DFT results

1. gas-phase reaction Al(CH3)2I → Al(CH2)I + CH4: ωB97M-V//PBE0-D3(BJ) (remark: this method missed its lab check on main-group barriers) activation enthalpy at 298 K (one step) 339.7 kJ/mol
2. oxidative addition PtCl2(CO)(g) + CH4(g) → PtH(CH3)Cl2(CO)(g): PW6B95-D3(BJ)//ωB97X-D3(BJ) (remark: the same calculation in ωB97M-V missed its lab check on activation energies) H(TS) − H(separated reactants) at 298 K on the singlet (S = 0) surface 55.8 kJ/mol
3. gas-phase reaction WBr4 + H2 → WHBr3 + HBr: PBE0-D3(BJ)//ωB97M-V (remark: not checked against measurements; the saddle lies below the separated products; oxidative addition wasn't searched) apparent enthalpy barrier of the single step at 298 K, relative to infinitely separated reactants 100.1 kJ/mol
4. gas-phase reaction Zr(NMe2)4 + HF → ZrF(NMe2)3 + HNMe2: PBE0-D3(BJ) (remark: not checked against measurements; the reactants first form a complex; the barrier from the reactants' complex may be much higher) apparent enthalpy barrier of the single step at 298 K, relative to infinitely separated reactants -55.0 kJ/mol, Eyring activation entropy of one step at 298 K and 1 bar, with separated reactants as reference -152 J/(mol K)
5. gas-phase proton-transfer reaction NbI5 + HCl → NbClI4 + HI: r²SCAN-D4//ωB97X-D3(BJ) (remark: the same calculation in ωB97M-V missed its lab check on activation energies) H(TS) − H(separated reactants) at 298 K on the singlet (S = 0) surface 9.1 kJ/mol
6. gas-phase reaction ZrBr4 + HF → ZrFBr3 + HBr: r²SCAN-D4//PBE0-D3(BJ) (remark: not checked against measurements; the barrier from the reactants' complex may be much higher) apparent enthalpy barrier of the single step at 298 K, relative to infinitely separated reactants -9.0 kJ/mol
7. gas-phase reaction Hf(nPr)Cl3 → HfHCl3 + propene: ωB97M(2)//PBE0-D3(BJ) (remark: not checked against measurements; the saddle lies below the separated products) enthalpy of activation at 298 K (one step) 115.3 kJ/mol
8. the gas-phase reaction MoOCl4 + Si(OH)(OSiH3)3 → MoO(OH)Cl3 + SiCl(OSiH3)3, second reactant: a molecular model of a lone silanol; surface modeled: silica: PBE0-D3(BJ)//ωB97X-D3(BJ) (remark: not checked against measurements) H(TS) − H(separated reactants) at 298 K on the singlet (S = 0) surface 50.5 kJ/mol
9. gas-phase reaction Mg(OEt)2 + H2O → Mg(OH)(OEt) + EtOH: CCSD(T)//PBE0-D3(BJ) (remark: not checked against measurements; the saddle lies below the separated products; the reactants first form a complex; the barrier from the reactants' complex may be much higher) apparent enthalpy barrier of the single step at 298 K, relative to infinitely separated reactants -78.8 kJ/mol
10. the gas-phase protolysis NiCp2 + CH3OH → Ni(CH3O)Cp + CpH: ωB97M-V//ωB97X-D3(BJ) (remark: this method missed its lab check on activation energies; the saddle lies below the separated products) ΔH‡(298 K) relative to separated reactants on the triplet surface 94.5 kJ/mol
11. gas-phase proton-transfer reaction MoO2I2 + HCOOH → MoO2(HCOO)I + HI: CCSD(T)//ωB97X-D3(BJ) (remark: the same calculation in ωB97M-V missed its lab check on activation energies; its basis overbinds saddles with such heavy atoms, so the barrier is probably too low) H(TS) − H(separated reactants) at 298 K on the singlet (S = 0) surface 49.0 kJ/mol
12. gas-phase proton-transfer reaction NbF5 + CH3OH → Nb(CH3O)F4 + HF: ωB97M-V//ωB97X-D3(BJ) (remark: this method missed its lab check on activation energies; the saddle lies below the separated products) H(TS) − H(separated reactants) at 298 K on the singlet (S = 0) surface -4.3 kJ/mol
13. gas-phase reaction RuO4 + Si(NH2)(OSiH3)3 → RuO3(NHSi(OSiH3)3)(OH), second reactant: a molecular model of an amino group on oxide; surface modeled: silicon oxynitride: ωB97M-V//ωB97X-D3(BJ) (remark: not checked against measurements; spin-contaminated; part of the path wasn't followed, so the barrier may be higher) H(TS) − H(separated reactants) at 298 K on the singlet (S = 0) surface 129.6 kJ/mol
14. gas-phase reaction Ir(acac)3 → Ir(acac)2(CH3) + CH3C(O)CHCO, acac: acetylacetonate: PBE0-D3(BJ) (remark: the same calculation in ωB97M-V missed its lab check on main-group barriers; a bond opens before this saddle, over an unknown barrier) activation enthalpy at 298 K (one step) 364.6 kJ/mol, ΔS‡(298 K, 1 bar), single step 22 J/(mol K)
15. the gas-phase reaction Ta(NMe2)5 + NH3 → Ta(NH2)(NMe2)4 + HNMe2: ωB97M(2)//PBE0-D3(BJ) (remark: not checked against measurements; the barrier from the reactants' complex may be much higher) apparent enthalpy barrier of the single step at 298 K, relative to infinitely separated reactants 16.4 kJ/mol
16. gas-phase reaction Hf(iPr)4 → HfH(iPr)3 + propene: CCSD(T)//PBE0-D3(BJ) (remark: not checked against measurements; the saddle lies below the separated products) enthalpy of activation at 298 K (one step) 108.0 kJ/mol